| formula | case | method | remark | indium-115 quadrupolar coupling C_Q [MHz] |
|---|---|---|---|---|
| a-InGaZnO4 (low density, 5.24 g/cc) | In atom (bonded to 5 O; 3.60 Å from the defect) at an O vacancy holding one H (charge +1; as H on metal; the missing O was bonded to 2 In, 1 Ga and 1 Zn; nearest metals Ga at 1.8 Å, Zn at 2.0 Å, In at 2.5 Å, In at 3.1 Å and In at 3.7 Å) | LAK on r2SCAN geometries | such values missed their lab check, which had only other elements; a learned potential made the glass | -191 |